Task: estimate the PBEsol result for diffusion of the interstitial F along the (211) twin boundary in C11b WSi2 (remark: not checked against measurements; some host atoms leave their sites in the lowest form).
Answer: point-defect segregation energy from bulk WSi2 (negative if exothermic) -3.11 eV

Q: What does PBEsol give for diffusion of the interstitial N along the coincidence interface of tetragonal WSi2(110) with N-terminated TiN(111) (coincidence-site match of 4:9 surface cells, θ = 0.2°, TiN strain 1.2%, 0.4%) (remark: the same calculation in r2SCAN missed its lab check; an idealized interface; some host atoms leave their sites in the lowest form)?
A: The point-defect segregation energy from bulk WSi2 (negative if exothermic) is -3.33 eV.